## hexagonal HfNbC2 [P-6m2]
AM05 results
average DOS within approximately ±0.2 eV of the Fermi level: 0.707 states/eV per atom
avg. Fermi velocity vF: 2.982 10⁵ m/s

## tetragonal SrNi2ZrO6 [P4/mmm], under 12 GPa
rSCAN results
average DOS within approximately ±0.2 eV of the Fermi level: 0.243 states/eV per atom

## Mo [Fm-3m]
DFT (LDA) results
average DOS within approximately ±0.2 eV of the Fermi level: 1.212 states/eV per atom
avg. Fermi velocity vF: 5.695 10⁵ m/s

## TaNb3C2N2 [Pmm2], -1.5% biaxial strain in the (100) plane
DFT-PBE results
remark: doubtful: the k-mesh, or the interpolation on it, may be too coarse
average DOS within approximately ±0.2 eV of the Fermi level: 0.446 states/eV per atom

## HfZrCN [R3m], -2.25% biaxial strain in the (0001) plane
r2SCAN+rVV10 results
average DOS within approximately ±0.2 eV of the Fermi level: 0.229 states/eV per atom
avg. Fermi velocity vF: 8.851 10⁵ m/s

## tetragonal Cu2CdPbO4 [P4mm]
DFT-PBEsol results
average DOS within approximately ±0.2 eV of the Fermi level: 0.281 states/eV per atom

## orthorhombic AlP3N4 [Pmm2]
DFT (LDA) results
average DOS within approximately ±0.2 eV of the Fermi level: 0.280 states/eV per atom

## hexagonal KGeAsBr2 [P-6m2], under 1.5 GPa
DFT-PBE results
average DOS within approximately ±0.2 eV of the Fermi level: 1.206 states/eV per atom

## CsCl-type ZnAu, at the lattice parameters of TiAu
DFT (LDA) results
average DOS within approximately ±0.2 eV of the Fermi level: 0.248 states/eV per atom
avg. Fermi velocity vF: 15.14 10⁵ m/s

## trigonal GePb2 [P-3m1]
DFT-PBEsol results
average DOS within approximately ±0.2 eV of the Fermi level: 0.233 states/eV per atom

## cubic LiRhAl2 [Fm-3m]
WC results
average DOS within approximately ±0.2 eV of the Fermi level: 0.374 states/eV per atom
avg. Fermi velocity vF: 8.130 10⁵ m/s

## Ru4HfNbSi4 [P4/mmm]
DFT-PBEsol results
average DOS within approximately ±0.2 eV of the Fermi level: 0.646 states/eV per atom

## monoclinic TiW3 [C2/m], +1% [010] uniaxial strain
DFT-r2SCAN results
average DOS within approximately ±0.2 eV of the Fermi level: 0.689 states/eV per atom
E_strain: 1.182 meV per atom
uniaxial stress (+ tensile, − compressive): 2.377 GPa

## SnGeSi3 [R3m]
DFT-PBE results
average DOS within approximately ±0.2 eV of the Fermi level: 0.042 states/eV per atom

## tetragonal Sc2PBr [P4/mmm], under 8 GPa
DFT-PBEsol results
average DOS within approximately ±0.2 eV of the Fermi level: 1.094 states/eV per atom
avg. Fermi velocity vF: 2.928 10⁵ m/s

## tetragonal TaMoCuAl5 [P4/mmm]
rSCAN results
average DOS within approximately ±0.2 eV of the Fermi level: 0.385 states/eV per atom

## trigonal PdNiAu2Sn4 [P-3m1], (0001) in-plane biaxial strain of +1.2%
DFT-PBEsol results
average DOS within approximately ±0.2 eV of the Fermi level: 0.441 states/eV per atom
E_strain: 2.495 meV per atom
mean in-plane stress σ∥ (positive = tensile): 1.675 GPa

## Sr2TiRuO6 [I4/m]
DFT-r2SCAN results
average DOS within approximately ±0.2 eV of the Fermi level: 0.217 states/eV per atom
degree of spin polarisation around EF: -100 %
maximum local spin moment: 1.468 μ_B

## cubic Hg2Ge [Fm-3m]
DFT-r2SCAN results
average DOS within approximately ±0.2 eV of the Fermi level: 0.360 states/eV per atom
avg. Fermi velocity vF: 9.533 10⁵ m/s

## Ti3VSi2Ge2 [Pmmm], at 4 GPa
DFT-PBE results
average DOS within approximately ±0.2 eV of the Fermi level: 0.659 states/eV per atom

## rhombohedral antimony [R-3m]
DFT-PBE results
average DOS within approximately ±0.2 eV of the Fermi level: 0.063 states/eV per atom

## hexagonal WReSe4 [P-6m2]
rev-vdW-DF2 results
average DOS within approximately ±0.2 eV of the Fermi level: 0.581 states/eV per atom
degree of spin polarisation around EF: 12.66 %
maximum local spin moment: 0.362 μ_B

## tetragonal PbP [P4/mmm]
DFT-PBEsol results
average DOS within approximately ±0.2 eV of the Fermi level: 0.537 states/eV per atom

## AlInGa2Sb4 [P222]
DFT (LDA) results
remark: doubtful
average DOS within approximately ±0.2 eV of the Fermi level: 0.395 states/eV per atom

## ε-zirconium dihydride [I4/mmm]
DFT-r2SCAN results
average DOS within approximately ±0.2 eV of the Fermi level: 0.197 states/eV per atom

## hexagonal Pd3Ni3GeSi2 [P-6]
WC results
average DOS within approximately ±0.2 eV of the Fermi level: 0.254 states/eV per atom

## cubic ThBi [Pm-3m]
r2SCAN+D3(BJ)-ATM results
average DOS within approximately ±0.2 eV of the Fermi level: 0.990 states/eV per atom
avg. Fermi velocity vF: 4.059 10⁵ m/s

## orthorhombic TiTaC2 [Pmm2]
DFT-r2SCAN results
average DOS within approximately ±0.2 eV of the Fermi level: 0.711 states/eV per atom
avg. Fermi velocity vF: 2.964 10⁵ m/s

## monoclinic TaMoAs2Cl2 [Cm], +1.2% [001] uniaxial strain
DFT (LDA) results
average DOS within approximately ±0.2 eV of the Fermi level: 0.478 states/eV per atom

## InGaNAs [R3m]
DFT-PBEsol results
remark: doubtful: the k-mesh, or the interpolation on it, may be too coarse
average DOS within approximately ±0.2 eV of the Fermi level: 0.112 states/eV per atom

## Pb4CCl4 [I4/mmm]
DFT-r2SCAN results
remark: doubtful
average DOS within approximately ±0.2 eV of the Fermi level: 0.273 states/eV per atom

## hexagonal CdIn2GeO6 [P-6m2], under 8 GPa
DFT-PBE results
average DOS within approximately ±0.2 eV of the Fermi level: 0.087 states/eV per atom